We ran r²SCAN on an O atom (bonded to 2 In and 1 Ga; to 3 In and 1 Ga without the defect; 2.49 Å from the defect) at an O vacancy (charge 0; the missing O was bonded to 3 In and 1 Ga; nearest metals In at 1.7 Å, In at 2.2 Å, Ga at 2.2 Å, In at 2.3 Å and Ga at 3.5 Å) in InGaZnO4 with an amorphous structure (remark: not checked against measurements; a learned potential made the glass; it may ionize in a larger cell; with the core hole its sign may differ) and found that its ΔEB(O 1s, initial state) with respect to the pristine-film O average is -0.37 eV and its O 1s binding energy shift in the initial-state approximation, relative to the same atom without the defect is 0.19 eV.